Calculated properties

NaLiBaCa<sub>5</sub>N<sub>2</sub> (Amm2) | PBEsol | formation energy from the elements: -0.45 eV/atom
beta-ruthenium tetraphosphide (P-1) | PBE | formation energy from the elements: -0.48 eV/atom
BiSbSTe<sub>2</sub> (C2/m) | PET-OMAD-S+D3(BJ) (machine-learned potential) | formation energy from the elements: -0.21 eV/atom
LiSi2N3 (Cmc21) | r2SCAN (remark: doubtful: it includes the strain energy of another functional's geometry) | formation energy from the elements: -1.37 eV/atom